DFT results

An added Cl atom (bonded to 1 Si at 2.06 Å; 0.8 Å into the amorphous SiO2 from the interface) at a Si dangling bond (backed by three Si, a model of the Pb1 centre) with added Cl (charge 0; at the interface) in a stack of SiO2 on Si(001) was studied in HSE06 (remark: one small model of the interface), where its ground-state IAO charge of Cl equals -0.27 e.